DFT results

formula; symmetry; system; theory; remark; result
KCuSc₂S₄; R3m, no. 160; -; r2SCAN+rVV10; -; bulk modulus 70 GPa
K₂MgSiTe₂Se₂; P4̄2₁m, no. 113; -; r2SCAN+rVV10; -; bulk modulus 24 GPa
ScCo₄Si₂; P4₂/mnm, no. 136; -; DFT (r2SCAN); -; volume 12.6 Å³/atom
Ni₃RhPt₂; P2/m, no. 10; -; DFT (r2SCAN); -; net moment 0.71 μB/atom
Fe₂CoRu; Fm3̄m, no. 225; -; DFT (r2SCAN); -; "largest atomic moment 3.16 μB; magnetisation 2.11 T; size of the spin polarisation at Fermi level 30 %; lead of parallel spins over the best other order 158 meV per magnetic atom"
K₃Sr₁₆Sm₅SbAsS₂₂; Cm, no. 8; -; r2SCAN+rVV10; 4f moments left out; net moment 0.00 μB/atom
AgInSn2Se2S4; I41/amd; (112) surface; DFT (r2SCAN); -; surface energy 0.35 J/m2
ZnBe2S3; Imm2; -; r2SCAN+rVV10; -; energy of formation -1.13 eV/atom
BaB₄N₅H; Pnma, no. 62; -; DFT (r2SCAN); -; energy above competing phases 26 meV/atom
PbLu₁₅W₇TcO₄₈; P1, no. 1; -; r2SCANh; -; volume 11.9 Å³/atom
ZrMo3O8; P3m1; -; DFT (r2SCAN); -; "density 6.06 g/cm³; energy above competing phases 41 meV/atom; cohesive energy 6.25 eV/atom"
ZnInSnN₃; Cc, no. 9; -; r2SCAN+rVV10; -; "shear modulus 63 GPa; Young's modulus 166 GPa"
orthorhombic Mn₂B(012) surface; -; -; DFT (r2SCAN); -; surface energy 2.63 J/m2
Ni9Zn11; P4/m; -; DFT (r2SCAN); -; energy of formation -0.23 eV/atom
PtTi₁₁O₂₄; Cm, no. 8; -; DFT (r2SCAN); -; "density 4.25 g/cm³; energy above competing phases 28 meV/atom; cohesive energy 6.56 eV/atom"
Bi2S; P-3m1; (0001) surface; DFT (r2SCAN); -; work function 5.32 eV
Zr₂OsIrSb₂; P4̄m2, no. 115; -; DFT (r2SCAN); -; net moment 0.00 μB/atom
VNi₁₂CuZn₂; P4/mmm, no. 123; -; DFT (r2SCAN); -; "largest atomic moment 0.55 μB; magnetisation 0.28 T; size of the spin polarisation at Fermi level 68 %"
Na₂In₂Te₃(101̄) surface; C2/m, no. 12; -; DFT (r2SCAN); -; ionization energy 4.70 eV
NdSmGa2O6; P21/m; -; hybrid DFT (HSE06); 4f levels left out; calculated band gap 5.64 eV
Pb₁₅RhS₃₂; C2, no. 5; -; hybrid DFT (HSE06); -; volume 23.9 Å³/atom
Ti₆Hg₂PbC₃; P6₃/mmc, no. 194; -; DFT (r2SCAN); -; "shear modulus 84 GPa; Young's modulus 210 GPa"
Hf6N7; P-3m1; -; DFT (r2SCAN); -; bulk modulus 250 GPa
CoPd₅Te₄; C2, no. 5; -; DFT (PBEsol); -; volume 20.0 Å³/atom